[r2SCAN+rVV10] ZrTe3 (001) [P21/m] on a Ta5B6 (010) [Cmmm] substrate: shortest interatomic distance across the interface = 2.26 Å
[r2SCAN with HSE06 band edges] C49-TiSi2 on InP(110) (remark: this method failed a lab check: a barrier's change between two contacts on one III–V crystal; this method failed a lab check: a barrier's change between two nitrides or other such compounds on Si or Ge): n-type barrier height = 0.42 eV, p-type barrier height = 0.91 eV
[HSE06 + SOC] Al0.9375Ga0.0625As0.9375P0.0625/Al0.6875Ga0.3125As0.9375P0.0625, (001) orientation, at the in-plane lattice constant of GaAs: CBM of Al0.6875Ga0.3125As0.9375P0.0625 relative to Al0.9375Ga0.0625As0.9375P0.0625 = 0.126 eV, VBM of Al0.9375Ga0.0625As0.9375P0.0625 relative to Al0.6875Ga0.3125As0.9375P0.0625 = -0.152 eV, theoretical bandgap of Al0.9375Ga0.0625As0.9375P0.0625 = 1.983 eV, theoretical bandgap of Al0.6875Ga0.3125As0.9375P0.0625 = 1.957 eV
[r²SCAN] largely disordered MgPt/HfSiO4 (remark: a learned potential made the glass): electrode work function (WF) after interface cleavage = 3.407 eV, work of separation W_sep without relaxation = 2.428 J/m^2
[r²SCAN] Nb3In/HfO2 (remark: a learned potential made the glass; this method failed a lab check: effective work function on HfO₂): gate electrode EWF = 3.802 eV
[r2SCAN+rVV10 with HSE06 band edges] C (110) [Fd-3m] grown on In4Sn3O12 (001) [P-1]: VBM of C relative to In4Sn3O12 = 1.33 eV, CBM of C relative to In4Sn3O12 = 3.85 eV
[r2SCAN+rVV10 with HSE06 band edges] WSi2 (101) [I4/mmm] contact to BaPdS2 (110) [Cmcm] (remark: this method failed a lab check: a barrier's change between two metals on one substrate): n-type barrier height = 0.28 eV, p-type barrier height = 0.92 eV
[r2SCAN+rVV10] CoSi2 (111) [Fm-3m] on an Y2SiO5 (20-1) [C2/c] substrate: shortest interatomic distance across the interface = 1.68 Å, interface dipole potential step ΔV = 2.11 eV
[r2SCAN+rVV10] TiAl (101) bonded to B-terminated aluminium diboride-type ZrB2 (0001): interlayer distance at the interface = 1.78 Å
[HSE06 + SOC] CdSe0.6875Te0.3125/CdSe0.5Te0.5 on CdSe0.6875Te0.3125(001): CBM of CdSe0.5Te0.5 relative to CdSe0.6875Te0.3125 = 0.149 eV, VBM of CdSe0.6875Te0.3125 relative to CdSe0.5Te0.5 = -0.127 eV, theoretical bandgap of CdSe0.6875Te0.3125 = 1.145 eV, theoretical bandgap of CdSe0.5Te0.5 = 1.166 eV
[r²SCAN] Zn contact to CdSe (10-10): γ_int = 0.29 J/m^2
[r2SCAN+rVV10] Pd3Sn (100) [Pm-3m] on a TaB2 (10-12) [P6/mmm] substrate: W_sep = 4.22 J/m^2, shortest interatomic distance across the interface = 2.14 Å, work function difference (Pd3Sn minus TaB2) = 0.93 eV
[r2SCAN+rVV10 with HSE06 band edges] Pd(001) on Hf-ended SrHfO3(101) (orthorhombic perovskite structure): n-type barrier height = 3.24 eV
[r2SCAN+rVV10 with HSE06 band edges] P6/mmm ThNi2(10-10) on F-43m NbFeSb(110) (remark: this method failed a lab check: a barrier's change between two metals on one substrate): n-type barrier height = 0.54 eV, p-type barrier height = 0.71 eV
[r2SCAN+rVV10] P-6m2 TaN(10-10) on Ia-3 Dy2O3(110) (remark: this method failed a lab check: work of separation): W_sep = 1.42 J/m^2
[r2SCAN with HSE06 band edges] PdGe contact to diamond (111) (remark: this method failed its lab check): n-type barrier height = 4.27 eV, p-type barrier height = 1.03 eV